Calculated properties

According to PBE0-D3(BJ), the gas-phase reaction ZnH(SiMe3) → ZnH + SiMe3 has a d<sub>reactant</sub>(Zn-Si), leaving ligand of 2.376 angstrom, a total Mayer-Wiberg bond order to the leaving ligand of 0.58, a relaxed force constant of the cleaved bond, before cleavage of 128 N/m, a QTAIM charge of the leaving ligand in the reactant of -0.05 e and an electronic dissociation energy with fragments kept at their geometries in the reactant of 278 kJ/mol.